compound & system & functional & remark & result \\
\hline
B-substituted wurtzite GaN (20.8% cation-site substitution) & zero stress, one Ga₃₈B₁₀N₄₈ special quasirandom structure (SQS), single-domain & r2SCAN+rVV10 & not checked against measurements & e31 -0.47 C/m2; e15 -0.24 C/m2; clamped-film piezoelectric coefficient e31,f -0.49 C/m2 \\
yttrium-doped wurtzite ZnO (8.33% of the cation sites) with 4.17% compensating cation vacancies & zero stress, one Zn₄₂Y₄O₄₈ special quasirandom structure (SQS), single-domain & r2SCAN meta-GGA & not checked against measurements & e31 -0.79 C/m2; e15 -0.61 C/m2; clamped-film piezoelectric coefficient e31,f -1.27 C/m2 \\
wurtzite-type GaN with calcium substituted on 25% and tantalum on 12.5% of the cation sites & zero stress, one Ga₃₀Ca₁₂Ta₆N₄₈ special quasirandom structure (SQS), single-domain & DFT-LDA & not checked against measurements & e31 -0.75 C/m2; e15 -0.45 C/m2; clamped-film piezoelectric coefficient e31,f -1.06 C/m2 \\
gadolinium-doped HfO₂ in the polar Pca2_1 phase, Gd on 6.25% of cation sites with compensating V_O on 1.56% of O sites & (111) film, +3% biaxial strain, Hf₃₀Gd₂O₆₃ SQS cell, single domain, axis 1 = long axis, axis 3 ∥ P (fluorite reference) & DFT-LDA & not checked against measurements & e31 -2.79 C/m2; e32 -2.10 C/m2; e15 -0.44 C/m2; e24 0.76 C/m2 \\